Simulation summary

[DFT (r2SCAN)] low-density amorphous InGaZnO4 (5.53 g/cm³), Zn atom (bonded to 3 O; to 4 O without the defect; 2.58 Å from the defect) at an O vacancy holding two H (charge 0; as two H on metals; the missing O was bonded to 1 In, 1 Ga and 1 Zn; nearest metals Zn at 2.6 Å, In at 2.6 Å, Ga at 2.7 Å, Zn at 2.9 Å and Zn at 3.2 Å) (remark: such values missed their lab check; a learned potential made the glass): zinc-67 quadrupolar coupling C_Q = 46.4 MHz, electric field gradient asymmetry parameter = 0.77